First-principles data

| compound | symmetry | theory | result |
|---|---|---|---|
| Ag14FPt8 | P2/m, #10 | DFT (r2SCAN) | ρ_calc 13.71 g/cm³; ΔE vs. competing phases 43 meV/atom; N(EF) 0.35 per eV per atom |
| Fe2GeMn3Si2 | Cmcm, #63 | DFT (r2SCAN) | bulk modulus 129 GPa |